| crystal | symmetry | method | result |
|---|---|---|---|
| Au2P2Se6 | C2/m | r²SCAN+rVV10 | field gradient Vzz (Au) 12.9 ×10²¹ V/m²; field gradient's asymmetry (Au) 0.11; quadrupole coupling size (Au) 170 MHz; highest NQR line (Au) 85.2 MHz |
| orthorhombic Cu-Au-Al compound CuAuAl2 | Pmm2, no. 25 | r2SCAN | field gradient Vzz (Au) -14.8 ×10²¹ V/m²; field gradient's asymmetry (Au) 0.42 |
| monoclinic HgVBr2 (mercury vanadium bromide) | P2/c, no. 13 | r²SCAN+U+rVV10 | field gradient Vzz (Hg) 3.92 ×10²¹ V/m²; field gradient's asymmetry (Hg) 0.09; quadrupole coupling size (Hg) 36.7 MHz; highest NQR line (Hg) 18.4 MHz |
| Y3Au4Sn4 | Immm | r2SCAN | field gradient Vzz (Au) -8.72 ×10²¹ V/m²; field gradient's asymmetry (Au) 0.55; quadrupole coupling size (Au) 115 MHz; highest NQR line (Au) 60.5 MHz |
| monoclinic Ba-Au-Ga compound BaAu2Ga5 | C2/m, no. 12 | r2SCAN | field gradient Vzz (Au) 8.07 ×10²¹ V/m²; field gradient's asymmetry (Au) 0.06 |
| rhombohedral Ba-Ni-Ir compound Ba2NiIr | R3m, no. 160 | r²SCAN+rVV10 | field gradient Vzz (Ir) 10.9 ×10²¹ V/m²; field gradient's asymmetry (Ir) 0.00 |
| Au6GaSn | R-3 | r2SCAN | field gradient Vzz (Au) -14.7 ×10²¹ V/m²; field gradient's asymmetry (Au) 0.89; quadrupole coupling size (Au) 194 MHz; highest NQR line (Au) 109 MHz |
| tetragonal Sr-Mg-Pt-Zn compound SrMgPt2Zn | I-4m2, no. 119 | r2SCAN | field gradient Vzz (Pt) -20.1 ×10²¹ V/m²; field gradient's asymmetry (Pt) 0.55 |
| tetragonal Y-Au-In compound YAuIn5 | P4/mmm, no. 123 | r2SCAN | field gradient Vzz (Au) 2.99 ×10²¹ V/m²; field gradient's asymmetry (Au) 0.00; quadrupole coupling size (Au) 39.5 MHz; highest NQR line (Au) 19.7 MHz |
| Fe3Pd3Pt2 | Cmmm | r2SCAN | field gradient Vzz (Pt) -5.28 ×10²¹ V/m²; field gradient's asymmetry (Pt) 0.84 |
| tetragonal Co-Au-Al compound Co3AuAl4 | P4/mmm, no. 123 | r2SCAN | field gradient Vzz (Au) 5.63 ×10²¹ V/m²; field gradient's asymmetry (Au) 0.00; quadrupole coupling size (Au) 74.4 MHz; highest NQR line (Au) 37.2 MHz |
| tetragonal Fe-Ir compound Fe4Ir | I4/m, no. 87 | r2SCAN | field gradient Vzz (Ir) 2.90 ×10²¹ V/m²; field gradient's asymmetry (Ir) 0.00; quadrupole coupling size (Ir) 57.1 MHz; highest NQR line (Ir) 28.6 MHz |